Simulation summary

We ran r2SCAN+rVV10 with HSE06 band edges on R-3c AlF3(0001) on I4122 CdAs2(100) and found that its valence offset (film less substrate) is -7.05 eV and its conduction offset (film less substrate) is 2.79 eV.

We ran r2SCAN+rVV10 with HSE06 band edges on a film of tetragonal CdZnTe2(001) [zincblende (100)] on cubic MnO(100) and found that its valence offset (film less substrate) is 0.86 eV and its conduction offset (film less substrate) is -0.62 eV.